First-principles data

## sapphire (Al2O3), (H(i)–Hf(Al)) defect complex, charge +1, spin 1/2, about C1 symmetry, nucleus: Al with 6 O at 1.89 to 1.93 Å and 1 H at 1.93 Å, 1.93 Å from the atom with the most spin
HSE06 hybrid DFT results
remark: this charge is never the stable one
quadrupole coupling eQVzz/h of ²⁷Al: 0.58 MHz
net spin on the atom (in its Voronoi cell): -0.004 electrons
net s spin on the atom (in its PAW sphere): -0.002 electrons
net p spin on the atom (in its PAW sphere): -0.004 electrons
net d spin on the atom (in its PAW sphere): 0.001 electrons

## AlN, (Mg(Al)–Be(Al)) defect complex, charge 0, spin 1, about C1 symmetry, nucleus: Al with 4 N at 1.83 to 1.89 Å, 1.89 Å from the atom with the most spin
DD-PBE0 on HSE06 geometries results
remark: the sign means little, as η is near 1
quadrupole coupling eQVzz/h of ²⁷Al: 5.21 MHz